First-principles data

| formula | case | theory | remark | result |
|---|---|---|---|---|
| C-type Sc₂O₃ | vacancy-assisted diffusion of substitutional Mg on Sc sites, path: the lowest for long-range travel, charge -4 | r2SCAN | the pair may not be bound; a rival form or path lies close; not checked against measurements | ΔVm (> 0 if the migration barrier rises under compression) 3.2 Å^3; rate of change of the diffusion barrier with equibiaxial tensile strain in the (001) plane, lowest value over orientations -180 meV/%; highest slope of migration energy vs. tensile biaxial strain in the (001) plane among hop orientations 93 meV/%; smallest signed change in migration barrier per unit tensile strain over all orientations, uniaxial stress along [110] -98 meV/%; maximum strain derivative of the migration barrier over orientations, uniaxial stress along [110] (tensile strain positive) 58 meV/% |
| theta-Al₂O₃ | vacancy-assisted diffusion of substitutional Cl on O sites, path: the lowest for long-range travel along one line, charge +1 | HSE06 | a rival form or path lies close; not checked against measurements | ΔVm (> 0 if the migration barrier rises under compression) 1.9 Å^3; biaxial strain sensitivity of the activation energy for migration, (001) plane, tension positive -2 meV/%; strain sensitivity of the diffusion (migration) barrier, ∂Em/∂ε, uniaxial stress along [100], tension positive 133 meV/% |